First-principles data

formula, case, theory, remark, closest Cu-Ti separation at the solute atom [Å], closest Cu-W separation at the solute atom [Å], closest Cu-N separation at the solute atom [Å], atoms-in-molecules (AIM) charge of the Cu solute atom [e], site volume of the Cu solute from Voronoi tessellation [Å³]
Cu segregated to the coincidence interface between W(001) and TiN(001), "solute at its lowest-energy site, one per 0.80 nm², with TiN strained -0.2% and -0.2% to fit a 8:9 surface-cell match at 45° rotation", DFT (r2SCAN), "an idealized interface, with no sites tried inside the TiN", 2.46, 2.54, 3.15, -0.60, 15.2